Simulation summary

When WMoV4Ti2Si4 [Cm] is calculated with PET-OMAD-S (machine-learned potential), the isotropic aggregate VS is 2.666 km s⁻¹ and the Debye temperature (elastic) is 373.6 K.
We ran PET-OMAD-S (machine-learned potential) on Hg2Ca3As2P2 [Cm] and found that its isotropic aggregate VS is 2.192 km s⁻¹ and its Debye temperature (elastic) is 258.1 K.
We ran DFT (PBEsol) on Ni2SnS3 [P-3m1] and found that its isotropic aggregate VS is 2.335 km s⁻¹ and its Debye temperature (elastic) is 306.1 K.
When Rh5NiPt4Co4 [Pm] is calculated with SevenNet-l3i5 (machine-learned potential), the isotropic aggregate VS is 2.341 km s⁻¹ and the Debye temperature (elastic) is 329.2 K.
When Al3CrLa2 [P63/mmc] is calculated with DFT (PBEsol), the isotropic aggregate VS is 3.004 km s⁻¹ and the Debye temperature (elastic) is 357.0 K.
We ran r2SCAN meta-GGA on Zn5MgNi4Sr2 [Cmmm] and found that its isotropic aggregate VS is 2.461 km s⁻¹ and its Debye temperature (elastic) is 318.5 K.
When Ga4SrBaTe8 [C222] is calculated with MACE-MPA-0 (machine-learned potential), the isotropic aggregate VS is 1.678 km s⁻¹ and the Debye temperature (elastic) is 168.3 K.
We ran MACE-MPA-0 (machine-learned potential) on Ag4PtRh4Pd3 [Cm] and found that its isotropic aggregate VS is 2.162 km s⁻¹ and its Debye temperature (elastic) is 288.0 K.